First-principles data

When a Zn-on-In substitution in cubic Al3InAs4 (P-43m, no. 215) (an ordered alloy, with the pure elements as reservoirs) is calculated with r²SCAN with HSE06 band edges (remark: not checked against measurements), the formation energy with Fermi level in mid gap is 0.19 eV and the most stable charge with Fermi level in mid gap is -1 e.
When a Pd-on-Zr substitution in hafnium zirconate (P-1, no. 2) (an ordered alloy, with the pure elements as reservoirs) is calculated with r²SCAN with HSE06 band edges (remark: not checked against measurements), the formation energy with Fermi level in mid gap is 10.63 eV and the most stable charge with Fermi level in mid gap is -2 e.
When Cu at an interstitial site in paraguanajuatite (dibismuth triselenide) (with the pure elements as reservoirs) is calculated with rev-vdW-DF2 with HSE06 band edges (remark: a lower state may be missing; not checked against measurements), the formation energy with Fermi level in mid gap is 0.21 eV and the most stable charge with Fermi level in mid gap is 1 e.
We ran rev-vdW-DF2 with HSE06 band edges on interstitial Al in zinc-blende CdTe (F-43m) (with the pure elements as reservoirs) (remark: a lower state may be missing; the guest may have taken a host atom's site; not checked against measurements) and found that its formation energy with Fermi level in mid gap is 1.43 eV and its most stable charge with Fermi level in mid gap is 1 e.
We ran DFT-HSE06 on a Li-on-Pb substitution in tetragonal lead(II) titanate (P4mm, no. 99) (with the pure elements as reservoirs) (remark: not checked against measurements) and found that its formation energy with Fermi level in mid gap is -1.57 eV, its most stable charge with Fermi level in mid gap is -1 e and its formation energy with Fermi level at valence band top (charge -1) is -0.01 eV.